{"formula": "Ba2Se3S", "sg": "P1", "case": "neutral Se vacancy (site 3 of 3), 36-atom cell", "xc": "DFT (r2SCAN)", "average nearest-neighbor outward relaxation at the defect site [Å]": -0.229, "maximum host-atom displacement [Å]": 0.234}
{"formula": "Sr-Pd-Zn-In compound Sr2Pd4Zn3In", "sg": "P-4m2, No. 115", "case": "neutral V_Sr defect, simulation box of 30 atoms", "xc": "DFT (r2SCAN)", "average nearest-neighbor outward relaxation at the defect site [Å]": -0.022, "maximum host-atom displacement [Å]": 0.112}
{"formula": "CaYIr4", "sg": "F-43m", "case": "neutral Ir-on-Y antisite, 24-atom cell", "xc": "DFT (r2SCAN)", "average nearest-neighbor outward relaxation at the defect site [Å]": -0.090, "maximum host-atom displacement [Å]": 0.180}
{"formula": "ordered Sn0.25Ge0.75", "sg": "Pmm2, No. 25", "case": "neutral V_Ge defect (next to 2 Ge and 2 Sn), simulation box of 32 atoms", "xc": "DFT (r2SCAN)", "average nearest-neighbor outward relaxation at the defect site [Å]": -0.426, "maximum host-atom displacement [Å]": 0.522}
{"formula": "ordered FeGa0.5Al0.5", "sg": "Fm-3m, No. 225", "case": "neutral V_Ga defect, simulation box of 32 atoms", "xc": "DFT (PBEsol)", "average nearest-neighbor outward relaxation at the defect site [Å]": -0.221, "maximum host-atom displacement [Å]": 0.221}
{"formula": "Ca-Y-Pt-Sn compound CaYPt4Sn2", "sg": "P-6m2, No. 187", "case": "neutral V_Pt defect (next to 1 Ca, 4 Pt, 3 Sn and 3 Y), simulation box of 32 atoms", "xc": "DFT (r2SCAN)", "average nearest-neighbor outward relaxation at the defect site [Å]": -0.013, "maximum host-atom displacement [Å]": 0.102}
{"formula": "Cd5S4Se", "sg": "Cm", "case": "neutral Se-on-S antisite (site 2 of 4), 30-atom cell", "xc": "DFT (r2SCAN)", "average nearest-neighbor outward relaxation at the defect site [Å]": 0.083, "maximum host-atom displacement [Å]": 0.087}
{"formula": "Nb-Co-Al compound NbCoAl5", "sg": "P4/mmm, No. 123", "case": "neutral Nb_Co defect, simulation box of 28 atoms", "xc": "DFT (r2SCAN)", "average nearest-neighbor outward relaxation at the defect site [Å]": 0.105, "maximum host-atom displacement [Å]": 0.106}